First-principles data

Within r2SCAN+U+rVV10, MnPaCl6 (P-31m, trigonal) is found to have a site moments (Mn) of 4.48 μB, a site moments (Pa) of -0.89 μB and a site moments (Cl) of 0.04 μB.

Within DFT (r2SCAN), Ba4PuNb3O12 (Im-3m, cubic) is found to have a site moments (Pu) of 4.05 μB.

EuCrF5 (P2_1/c, monoclinic) was studied in r2SCAN+U, where its site moments (Eu) equals 6.46 μB and its site moments (Cr) equals 2.65 μB.

CoV2O6·4H2O (C2/c, monoclinic) was studied in r2SCAN+U, where its site moments (Co) equals 2.60 μB and its site moments (V) equals 0.03 μB.

Within DFT (r2SCAN), EuAu (Pnma) is found to have a site moments (Eu) of 6.87 μB.

Na3YNp2Se6 (C2/m, monoclinic) was studied in r2SCAN+rVV10, where its site moments (Np) equals 3.73 μB.

Cs2TlCeF6 (Fm-3m, cubic) was studied in r2SCAN+U, where its site moments (Ce) equals 0.93 μB.

Eu2FeN3 (P-1, triclinic) was studied in DFT (r2SCAN), where its site moments (Fe) equals 2.06 μB.